Relaxed structures from a DFT study of Be on In's site next to Se on P's site in InP (F-43m)

They can include metastable forms and reference structures, such as a clean host or a free molecule. Learned potentials proposed many of the starting structures, and made any amorphous part.

A periodic cell (BeIn127P127Se), relaxed in HSE06:
256
Lattice="-11.8044 11.8044 11.8044 11.8044 -11.8044 11.8044 11.8044 11.8044 -11.8044" pbc="T T T"
In 8.82 11.736 -8.82
P 13.265 7.417 -7.419
P 10.351 10.318 -7.383
P 7.391 13.286 -7.391
In 5.901 5.899 -5.901
In 8.858 8.848 -5.905
In 5.906 11.799 -5.906
P 7.37 4.421 -4.422
P 13.277 4.44 -4.442
P 4.421 7.367 -4.421
P 10.33 7.376 -4.428
P 7.38 10.325 -4.429
P 4.433 13.281 -4.433
In 11.805 2.959 -2.961
In 8.849 5.899 -2.953
In 14.756 5.904 -2.958
In 5.9 8.846 -2.952
In 11.805 8.853 -2.951
In 2.954 11.804 -2.954
In 2.947 5.882 -2.947
In 8.851 11.8 -2.945
In 5.901 14.758 -2.948
In 2.946 17.715 -2.946
P 7.377 1.475 -1.476
P 4.387 4.386 -1.46
P 10.329 4.427 -1.477
P 16.234 4.424 -1.479
P 1.477 7.375 -1.477
P 7.364 7.362 -1.473
P 13.282 7.376 -1.477
P 4.428 10.328 -1.478
P 10.326 10.323 -1.473
P 1.477 13.279 -1.477
P 7.376 13.281 -1.474
P 4.424 16.234 -1.475
P 1.475 19.19 -1.475
In 11.803 0.001 0.001
In 17.7 0.002 0.002
In 2.889 2.857 -0.029
In 8.852 2.95 -0.001
In 14.75 2.954 -0.004
In -0.002 5.908 0.002
In 5.88 5.875 -0.003
In 11.803 5.903 -0.001
In 8.845 8.843 -0.001
In 2.951 8.853 -0.001
In -0.001 11.805 0.001
In 5.902 11.803 0.002
In 2.951 14.756 0.001
In 0.005 17.71 -0.005
Se -1.337 1.337 1.337
P 7.377 -1.476 1.475
P 4.423 1.47 1.47
P 10.33 1.479 1.479
P 16.223 1.474 1.474
P 1.486 4.421 1.453
P 7.376 4.424 1.477
P 13.278 4.428 1.476
P -1.474 7.385 1.474
P 4.428 7.376 1.474
P 10.327 7.376 1.476
P 1.481 10.332 1.478
P 7.377 10.327 1.475
P -1.479 13.279 1.479
P 4.428 13.28 1.477
P 1.476 16.232 1.475
P -1.47 19.185 1.47
In 2.889 -0.029 2.857
In 8.852 -0.001 2.95
In 5.896 2.944 2.945
In 17.696 2.946 2.946
In -2.947 5.913 2.946
In 2.956 5.899 2.947
In 0.001 14.756 2.95
In -2.945 17.712 2.945
In 2.947 17.721 2.945
In 0.029 20.719 2.857
In 11.805 -2.961 2.959
In 14.75 -0.004 2.954
In 0.068 2.984 2.984
In 11.801 2.958 2.958
In 8.851 5.903 2.954
In 14.752 5.903 2.953
In 0.004 8.859 2.954
In 5.906 8.851 2.955
In 11.803 8.854 2.952
In -2.958 11.808 2.958
In 2.961 11.804 2.959
In 8.855 11.803 2.952
In 5.902 14.759 2.953
P 7.37 -4.422 4.421
P 13.277 -4.442 4.44
P 4.387 -1.461 4.386
P 10.329 -1.478 4.427
P 16.234 -1.479 4.424
P 1.486 1.453 4.421
P 7.376 1.477 4.424
P 13.278 1.476 4.428
P -1.482 4.413 4.413
P 4.429 4.426 4.426
P 10.331 4.439 4.439
P 16.233 4.426 4.426
P -4.426 7.376 4.426
P 1.479 7.375 4.424
P 7.383 7.382 4.434
P 13.28 7.38 4.43
P -1.476 10.33 4.428
P 4.442 10.331 4.44
P 10.329 10.328 4.428
P -4.439 13.277 4.439
P 1.477 13.28 4.427
P 7.38 13.281 4.428
P -1.477 16.232 4.425
P 4.422 16.239 4.421
P -4.426 19.18 4.426
In 5.901 -5.901 5.899
In 8.849 -2.953 5.899
In 14.756 -2.958 5.904
In 2.947 -2.947 5.882
In -0.002 0.002 5.908
In 5.88 -0.003 5.875
In 11.803 -0.001 5.903
In -2.947 2.946 5.913
In 2.956 2.947 5.899
In 8.851 2.954 5.903
In 14.752 2.953 5.903
In -5.904 5.904 5.904
In 0.005 5.898 5.898
In 5.905 5.903 5.903
In 11.801 5.924 5.924
In -2.953 8.856 5.904
In 2.958 8.852 5.904
In 8.86 8.857 5.917
In -5.924 11.807 5.924
In 0.001 11.806 5.903
In 5.929 11.801 5.924
In -2.954 14.757 5.903
In 2.953 14.759 5.899
In 0.003 17.729 5.875
P 13.265 -7.419 7.417
P 4.421 -4.421 7.367
P 10.33 -4.428 7.376
P 1.476 -1.477 7.375
P 7.364 -1.473 7.362
P 13.282 -1.477 7.376
P -1.474 1.474 7.385
P 4.428 1.474 7.376
P 10.328 1.476 7.376
P -4.426 4.426 7.376
P 1.479 4.424 7.375
P 7.383 4.434 7.382
P 13.28 4.43 7.38
P -7.378 7.377 7.377
P -1.477 7.372 7.372
P 4.437 7.383 7.383
P 10.343 7.413 7.413
P -4.43 10.329 7.38
P 1.477 10.327 7.376
P 7.419 10.344 7.417
P -7.413 13.265 7.413
P -1.476 13.281 7.376
P 4.428 13.278 7.376
In 8.858 -5.905 8.848
In 5.9 -2.952 8.846
In 8.845 -0.001 8.843
In 5.905 14.751 8.848
In 11.805 -2.951 8.853
In 2.951 -0.001 8.853
In 0.004 2.954 8.859
In 5.905 2.955 8.851
In 11.803 2.952 8.854
In -2.953 5.903 8.856
In 2.958 5.904 8.852
In 8.86 5.917 8.857
In -5.911 8.858 8.858
In 0 8.85 8.85
In 5.922 8.858 8.858
In 11.793 8.916 8.916
In -8.917 11.815 8.916
In -2.952 11.806 8.854
In 2.951 11.804 8.853
In 8.947 11.775 8.915
In -5.917 14.749 8.857
P 10.351 -7.383 10.318
P 7.38 -4.429 10.325
P 4.428 -1.478 10.328
P 10.326 -1.473 10.324
P 1.481 1.478 10.332
P 7.377 1.475 10.327
P -1.476 4.428 10.33
P 4.442 4.44 10.331
P 10.329 4.427 10.328
P -4.43 7.38 10.329
P 1.477 7.376 10.327
P 7.419 7.417 10.344
P -7.386 10.33 10.33
P -1.475 10.327 10.327
P 4.429 10.328 10.328
P 1.473 13.282 10.324
P 7.383 13.257 10.318
P 10.505 10.484 10.484
P -10.484 13.104 10.484
In 8.82 -8.82 11.736
Be -11.71 11.71 11.71
In 5.906 -5.906 11.799
In 2.954 -2.954 11.804
In 8.851 -2.945 11.8
In -0.001 0.001 11.805
In 5.902 0.002 11.803
In -2.958 2.958 11.808
In 2.961 2.959 11.804
In 8.855 2.952 11.803
In -5.924 5.924 11.807
In 0.001 5.903 11.806
In 5.929 5.924 11.801
In -8.917 8.916 11.815
In -2.952 8.854 11.806
In 2.951 8.853 11.804
In 8.947 8.915 11.775
In -5.907 11.8 11.8
P -10.485 10.484 13.104
P 7.391 -7.391 13.286
P 4.433 -4.433 13.281
P 1.477 -1.477 13.279
P 7.377 -1.474 13.281
P -1.479 1.479 13.279
P 4.428 1.477 13.28
P -4.439 4.439 13.278
P 1.477 4.427 13.28
P 7.38 4.428 13.281
P -7.413 7.413 13.266
P -1.476 7.376 13.281
P 4.428 7.376 13.278
P 1.473 10.324 13.282
P 7.383 10.318 13.257
In -5.917 8.857 14.749
In 5.901 -2.948 14.758
In 2.951 0.001 14.756
In 0.001 2.95 14.756
In 5.902 2.953 14.759
In -2.954 5.903 14.757
In 2.953 5.899 14.759
In 5.905 8.848 14.751
P 4.424 -1.476 16.234
P 1.476 1.475 16.232
P -1.477 4.425 16.232
P 4.422 4.421 16.239
In 2.946 -2.946 17.715
In 0.005 -0.005 17.711
In -2.945 2.945 17.712
In 2.947 2.945 17.721
In 0.003 5.875 17.729
P 1.475 -1.475 19.19
P -1.471 1.47 19.185
P -4.426 4.426 19.18
In 0.029 2.857 20.719

A periodic cell (BeIn127P127Se), relaxed in DD-r2SCAN (10.3% exact exchange):
256
Lattice="-11.784 11.784 11.784 11.784 -11.784 11.784 11.784 11.784 -11.784" pbc="T T T"
In 8.803 11.716 -8.804
P 10.334 10.3 -7.371
P 7.378 13.263 -7.378
In 5.891 5.889 -5.891
In 8.843 8.832 -5.895
In 5.896 11.779 -5.896
P 7.357 4.413 -4.415
P 4.414 7.354 -4.414
P 10.312 7.363 -4.42
P 7.368 10.307 -4.422
P 4.425 13.258 -4.425
In 11.785 2.954 -2.956
In 14.731 5.893 -2.953
In 2.942 5.872 -2.942
In 8.834 5.888 -2.948
In 5.89 8.831 -2.947
In 11.785 8.837 -2.946
In 2.949 11.783 -2.949
In 8.835 11.779 -2.94
In 5.891 14.732 -2.943
In 2.941 17.684 -2.941
P 7.364 1.472 -1.473
P 4.38 4.378 -1.458
P 10.311 4.419 -1.475
P 16.206 4.416 -1.477
P 7.352 7.349 -1.471
P 1.474 7.362 -1.474
P 13.259 7.363 -1.474
P 4.421 10.31 -1.475
P 10.308 10.305 -1.47
P 1.474 13.256 -1.475
P 7.364 13.257 -1.472
P 4.416 16.206 -1.473
P 1.472 19.156 -1.473
In 11.783 0 0.001
In 17.669 0.001 0.002
In 2.885 2.853 -0.03
In 8.837 2.944 -0.001
In 14.724 2.948 -0.004
In -0.002 5.898 0.002
In 5.87 5.865 -0.003
In 11.782 5.892 -0.001
In 2.946 8.837 -0.001
In 8.829 8.828 -0.001
In -0.001 11.785 0.001
In 5.891 11.782 0.002
In 2.945 14.73 0.001
In 0.004 17.68 -0.005
Se -1.34 1.339 1.339
P 1.484 4.413 1.45
P 7.364 -1.474 1.473
P 4.416 1.468 1.468
P 10.312 1.476 1.476
P 16.195 1.471 1.471
P 7.364 4.417 1.474
P 13.255 4.42 1.474
P -1.472 7.372 1.471
P 4.42 7.363 1.471
P 10.31 7.363 1.473
P 1.478 10.314 1.475
P 7.365 10.309 1.473
P -1.476 13.255 1.476
P 4.42 13.257 1.474
P 1.473 16.203 1.473
P -1.468 19.151 1.468
In 2.885 -0.03 2.853
In 8.837 -0.002 2.945
In 14.724 -0.005 2.948
In 5.886 2.939 2.939
In 17.665 2.941 2.941
In -2.942 5.903 2.941
In 2.951 5.888 2.941
In 8.836 5.892 2.949
In 14.727 5.893 2.948
In 0.004 8.843 2.948
In 5.895 8.836 2.95
In 11.782 8.838 2.947
In 8.839 11.782 2.947
In 0.001 14.731 2.945
In 5.891 14.733 2.948
In -2.94 17.681 2.939
In 2.942 17.69 2.94
In 0.03 20.682 2.853
In 11.785 -2.956 2.954
In 0.068 2.98 2.981
In 11.78 2.953 2.953
In -2.953 11.787 2.953
In 2.956 11.783 2.954
P 7.357 -4.415 4.414
P 4.38 -1.459 4.379
P 10.311 -1.475 4.419
P 16.206 -1.477 4.416
P 1.484 1.45 4.413
P 7.364 1.474 4.417
P 13.255 1.473 4.42
P -1.48 4.405 4.406
P 4.421 4.417 4.418
P 10.313 4.431 4.431
P 16.204 4.418 4.418
P -4.418 7.363 4.418
P 1.477 7.362 4.416
P 7.37 7.369 4.426
P 13.257 7.367 4.422
P -1.474 10.312 4.42
P 4.434 10.313 4.432
P 10.311 10.31 4.42
P -4.432 13.254 4.431
P 1.475 13.256 4.419
P 7.367 13.258 4.42
P -1.474 16.204 4.417
P 4.415 16.21 4.413
P -4.418 19.147 4.418
P 1.458 19.187 4.379
In 5.891 -5.891 5.889
In 14.731 -2.953 5.894
In 2.942 -2.942 5.872
In 8.834 -2.948 5.889
In -0.002 0.001 5.898
In 5.87 -0.004 5.865
In 11.782 -0.002 5.892
In -2.942 2.941 5.903
In 2.951 2.941 5.889
In 8.836 2.949 5.892
In 14.727 2.948 5.893
In -5.894 5.893 5.893
In 0.004 5.887 5.888
In 5.895 5.893 5.893
In 11.781 5.913 5.913
In -2.948 8.841 5.893
In 2.953 8.836 5.894
In 8.844 8.841 5.906
In -5.914 11.786 5.913
In 0.001 11.785 5.892
In 5.919 11.78 5.914
In -2.949 14.731 5.892
In 2.948 14.733 5.889
In 0.003 17.698 5.865
P 7.352 -1.471 7.35
P 1.471 16.216 7.35
P 4.414 -4.414 7.355
P 10.312 -4.421 7.363
P 1.474 -1.475 7.363
P 13.259 -1.474 7.363
P -1.472 1.471 7.373
P 4.42 1.471 7.364
P 10.31 1.473 7.363
P -4.418 4.418 7.363
P 1.477 4.416 7.362
P 7.37 4.426 7.369
P 13.257 4.421 7.367
P -7.365 7.364 7.365
P -1.474 7.359 7.359
P 4.429 7.37 7.37
P 10.325 7.399 7.399
P -4.422 10.311 7.367
P 1.474 10.308 7.363
P 7.405 10.325 7.403
P -7.399 13.243 7.399
P -1.473 13.258 7.363
P 4.42 13.255 7.363
In 8.843 -5.896 8.833
In 5.89 -2.948 8.831
In 11.785 -2.947 8.838
In 2.946 -0.001 8.838
In 8.829 -0.001 8.828
In 0.004 2.948 8.844
In 5.895 2.949 8.836
In 11.782 2.946 8.838
In -2.948 5.893 8.841
In 2.953 5.893 8.837
In 8.844 5.906 8.842
In -5.9 8.842 8.843
In 0 8.835 8.835
In 5.912 8.842 8.842
In -2.947 11.785 8.838
In 2.946 11.783 8.838
In -5.907 14.723 8.842
In 5.895 14.725 8.833
In 11.772 8.899 8.899
In -8.9 11.795 8.899
In 8.931 11.754 8.898
P 10.334 -7.371 10.3
P 7.368 -4.422 10.307
P 4.421 -1.476 10.31
P 10.308 -1.47 10.306
P 1.478 1.475 10.314
P 7.365 1.472 10.309
P -1.474 4.42 10.312
P 4.434 4.432 10.313
P 10.311 4.419 10.311
P -4.422 7.367 10.311
P 1.474 7.363 10.309
P 7.405 7.403 10.326
P -7.373 10.311 10.311
P -1.472 10.309 10.309
P 4.421 10.309 10.31
P 7.37 13.234 10.3
P 1.47 13.259 10.306
P 10.484 10.463 10.463
P -10.464 13.083 10.463
In 8.803 -8.804 11.716
Be -11.686 11.686 11.686
In 5.896 -5.897 11.779
In 2.949 -2.949 11.784
In 8.835 -2.941 11.78
In -0.001 0 11.785
In 5.891 0.001 11.783
In 8.839 2.947 11.783
In -2.953 2.953 11.787
In 2.956 2.954 11.783
In -5.914 5.913 11.787
In 0.001 5.892 11.786
In 5.919 5.914 11.781
In -2.947 8.838 11.785
In 2.946 8.837 11.783
In -8.9 8.899 11.795
In 8.931 8.898 11.754
In -5.896 11.779 11.779
P -10.464 10.463 13.083
P -7.4 7.399 13.243
P 7.37 10.3 13.234
P 7.378 -7.379 13.263
P 4.425 -4.425 13.258
P 1.474 -1.475 13.256
P 7.364 -1.472 13.258
P -1.476 1.476 13.256
P 4.42 1.474 13.257
P -4.432 4.431 13.255
P 1.475 4.419 13.257
P 7.367 4.42 13.258
P -1.473 7.363 13.258
P 4.42 7.363 13.255
P 1.47 10.305 13.259
In 5.891 -2.943 14.732
In 2.945 0.001 14.731
In 0.001 2.944 14.731
In 5.891 2.947 14.733
In -2.949 5.892 14.732
In 2.948 5.888 14.734
In -5.907 8.841 14.724
In 5.895 8.833 14.725
P 4.416 -1.473 16.206
P 1.473 1.472 16.204
P -1.474 4.417 16.204
P 4.415 4.413 16.21
P 1.471 7.349 16.216
In 2.941 -2.942 17.684
In 0.004 -0.005 17.68
In -2.94 2.939 17.681
In 2.942 2.939 17.69
In 0.003 5.865 17.698
P -4.418 4.417 19.147
P 1.472 -1.473 19.156
P -1.468 1.468 19.151
P 1.458 4.378 19.187
In 0.03 2.853 20.682

A periodic cell (BeIn127P127Se), relaxed in r2SCAN:
256
Lattice="-11.8135 11.8135 11.8135 11.8135 -11.8135 11.8135 11.8135 11.8135 -11.8135" pbc="T T T"
In 8.826 11.745 -8.826
P 10.36 10.325 -7.389
P 7.397 13.296 -7.397
In 8.865 8.855 -5.91
In 5.911 11.808 -5.911
P 7.376 4.424 -4.426
P 4.425 7.373 -4.425
P 10.338 7.382 -4.432
P 7.386 10.333 -4.433
P 4.436 13.291 -4.436
In 11.814 2.962 -2.964
In 8.856 5.903 -2.956
In 14.768 5.908 -2.961
In 5.905 8.853 -2.955
In 11.814 8.859 -2.954
In 2.956 11.813 -2.956
In 5.905 14.769 -2.95
In 2.949 5.886 -2.949
In 8.857 11.809 -2.948
In 2.948 17.728 -2.949
P 7.382 1.476 -1.477
P 4.391 4.388 -1.462
P 10.337 4.43 -1.479
P 16.246 4.427 -1.481
P 1.478 7.381 -1.478
P 7.37 7.367 -1.475
P 13.292 7.381 -1.478
P 4.432 10.335 -1.479
P 10.334 10.331 -1.474
P 1.478 13.289 -1.478
P 7.382 13.291 -1.475
P 4.427 16.246 -1.477
P 1.476 19.204 -1.476
In 11.812 0 0.001
In 17.714 0.002 0.002
In 2.891 2.859 -0.03
In 8.859 2.952 -0.001
In 14.761 2.956 -0.004
In -0.002 5.913 0.002
In 5.884 5.879 -0.003
In 11.812 5.907 -0.001
In 8.851 8.849 -0.001
In 2.953 8.859 -0.001
In -0.001 11.814 0.001
In 5.906 11.812 0.002
In 2.953 14.767 0.001
In 0.004 17.724 -0.005
Se -1.339 1.339 1.339
P 7.382 -1.477 1.476
P 4.427 1.471 1.471
P 10.338 1.48 1.48
P 16.235 1.475 1.475
P 1.488 4.424 1.453
P 7.382 4.428 1.478
P 13.288 4.431 1.477
P -1.475 7.391 1.475
P 4.431 7.382 1.475
P 10.335 7.381 1.477
P 1.482 10.339 1.479
P 7.383 10.334 1.476
P -1.48 13.288 1.48
P 4.432 13.29 1.478
P 1.477 16.244 1.476
P -1.472 19.199 1.471
In 2.891 -0.031 2.859
In 5.901 2.946 2.947
In 17.709 2.949 2.949
In -2.949 5.917 2.949
In 2.958 5.903 2.948
In -2.947 17.725 2.947
In 2.949 17.734 2.947
In 0.03 20.735 2.859
In 11.814 -2.964 2.962
In 8.859 -0.002 2.952
In 14.761 -0.005 2.956
In 0.068 2.987 2.988
In 11.81 2.96 2.961
In 8.858 5.907 2.956
In 14.763 5.908 2.955
In 0.004 8.866 2.956
In 5.91 8.858 2.957
In 11.812 8.86 2.954
In -2.961 11.817 2.961
In 2.963 11.812 2.962
In 8.861 11.812 2.954
In 0.001 14.767 2.952
In 5.906 14.77 2.955
P 7.376 -4.426 4.424
P 4.391 -1.462 4.389
P 10.337 -1.479 4.43
P 16.246 -1.481 4.427
P 1.488 1.453 4.424
P 7.382 1.477 4.428
P 13.288 1.477 4.431
P -1.484 4.416 4.417
P 4.432 4.428 4.429
P 10.339 4.442 4.443
P 16.245 4.429 4.429
P -4.429 7.382 4.429
P 1.48 7.38 4.427
P 7.389 7.387 4.438
P 13.29 7.386 4.433
P -1.478 10.338 4.431
P 4.446 10.339 4.443
P 10.337 10.336 4.431
P -4.443 13.287 4.443
P 1.479 13.29 4.43
P 7.385 13.291 4.431
P -1.478 16.244 4.428
P 4.426 16.251 4.424
P -4.429 19.195 4.429
P 1.462 19.236 4.389
In 8.856 -2.956 5.903
In 14.768 -2.961 5.908
In 2.949 -2.95 5.887
In -0.002 0.002 5.913
In 5.884 -0.004 5.879
In 11.812 -0.002 5.907
In -2.949 2.948 5.918
In 2.958 2.948 5.903
In 8.858 2.956 5.907
In 14.763 2.955 5.908
In -5.908 5.908 5.908
In 0.005 5.902 5.902
In 5.91 5.907 5.908
In 11.81 5.928 5.929
In -2.956 8.863 5.908
In 2.96 8.859 5.908
In 8.866 8.864 5.921
In -5.929 11.816 5.929
In 0.001 11.815 5.907
In 5.934 11.81 5.929
In -2.957 14.768 5.907
In 2.955 14.77 5.903
In -5.908 17.717 5.908
In 0.003 17.742 5.879
P 4.425 -4.425 7.373
P 10.338 -4.432 7.382
P 1.478 -1.478 7.381
P 7.37 -1.475 7.368
P 13.292 -1.478 7.382
P -1.475 1.475 7.391
P 4.431 1.475 7.382
P 10.335 1.476 7.382
P -4.429 4.429 7.382
P 1.48 4.427 7.381
P 7.389 4.437 7.388
P 13.29 4.433 7.386
P -7.383 7.383 7.383
P -1.478 7.377 7.377
P 4.44 7.388 7.389
P 10.351 7.418 7.419
P -4.433 10.337 7.386
P 1.478 10.334 7.382
P 7.424 10.351 7.423
P -7.419 13.276 7.419
P -1.477 13.291 7.382
P 4.431 13.288 7.382
P 1.474 16.257 7.368
In 8.851 -0.001 8.85
In 8.865 -5.911 8.855
In 5.905 -2.955 8.853
In 11.814 -2.954 8.86
In 2.953 -0.001 8.86
In 0.004 2.956 8.866
In 5.91 2.957 8.858
In 11.812 2.954 8.86
In -2.956 5.908 8.863
In 2.96 5.908 8.859
In 8.866 5.921 8.864
In -5.915 8.865 8.865
In 0 8.857 8.857
In 5.927 8.864 8.864
In 11.802 8.923 8.923
In -8.923 11.825 8.923
In -2.954 11.815 8.86
In 2.953 11.812 8.86
In 8.954 11.783 8.922
In -5.922 14.76 8.864
In 5.91 14.762 8.855
P 10.36 -7.39 10.325
P 7.386 -4.433 10.333
P 4.432 -1.479 10.336
P 10.334 -1.474 10.331
P 1.482 1.479 10.34
P 7.383 1.476 10.335
P -1.478 4.431 10.338
P 4.446 4.443 10.339
P 10.337 4.43 10.336
P -4.433 7.386 10.337
P 1.478 7.381 10.335
P -7.391 10.337 10.337
P -1.476 10.335 10.335
P 4.432 10.335 10.335
P 1.473 13.292 10.331
P 7.389 13.266 10.325
P 7.424 7.422 10.352
P 10.514 10.493 10.493
P -10.493 13.113 10.493
In 8.826 -8.826 11.745
Be -11.718 11.717 11.717
In 5.911 -5.912 11.809
In 2.956 -2.957 11.813
In 8.857 -2.948 11.809
In -0.001 0 11.814
In 5.906 0.001 11.812
In -2.961 2.96 11.817
In 2.963 2.962 11.813
In 8.861 2.954 11.812
In -5.929 5.928 11.816
In 0.001 5.907 11.815
In 5.934 5.929 11.81
In -8.923 8.923 11.825
In -2.954 8.86 11.815
In 2.953 8.859 11.813
In 8.954 8.922 11.783
In -5.911 11.808 11.809
P -10.493 10.493 13.113
P 7.397 -7.397 13.297
P 4.436 -4.437 13.291
P 1.478 -1.479 13.289
P 7.382 -1.476 13.291
P -1.48 1.48 13.289
P 4.432 1.478 13.29
P -4.443 4.442 13.288
P 1.479 4.43 13.29
P 7.385 4.431 13.291
P -7.419 7.418 13.276
P -1.477 7.381 13.291
P 4.431 7.381 13.288
P 1.473 10.331 13.293
P 7.389 10.325 13.267
In 5.905 -2.95 14.769
In 2.953 0.001 14.767
In 0.001 2.952 14.768
In 5.906 2.955 14.77
In -2.957 5.907 14.768
In 2.955 5.903 14.771
In -5.922 8.863 14.76
In 5.91 8.855 14.762
P 4.427 -1.477 16.247
P 1.477 1.476 16.244
P -1.478 4.428 16.245
P 4.426 4.424 16.251
P 1.474 7.367 16.257
In 2.948 -2.949 17.728
In 0.005 -0.005 17.724
In -2.947 2.946 17.725
In 2.949 2.947 17.735
In -5.908 5.907 17.717
In 0.003 5.879 17.743
P 1.476 -1.476 19.205
P -1.472 1.471 19.2
P -4.429 4.428 19.195
P 1.462 4.388 19.236
In 0.03 2.859 20.735
